LaCN2Cl(010) surface (#11), 6.0 Å film; PBEsol; computed energy band gap 2.93 eV
MgCdF4 (#65), substitutional O on the F site (4-fold site), under +1.5% of biaxial strain in the (010) plane ({110} on the underlying tetragonal axes), 25% O; HSE06@PBE (remark: doubtful); computed maximum bandgap in the neighbourhood of the Fermi energy 3.215 eV
GaAl3O6 (R3); SevenNet-0 (machine-learned potential); formation enthalpy -2.75 eV/atom
HfZrO4 (#119); MACE-MPA-0+D3(BJ) (machine-learned potential); K0 163 GPa
Al5P2As3(100) surface (#119), 5.9 Å film; HSE06; CBM depth below vacuum 4.99 eV
L12 Ag3Au; r²SCAN+rVV10; K0 126 GPa
macedonite (PbTiO3), substitutional Nb on the Ti site, under +2% of biaxial strain in the (001) plane, 1 in 8; PBEsol; computed maximum bandgap in the neighbourhood of the Fermi energy 1.820 eV; computed energy separation between the highest filled and lowest empty states 0.000 eV
CSi7 (#38), neutral C monovacancy, 32-atom cell, C-rich; PBE; formation energy 0.99 eV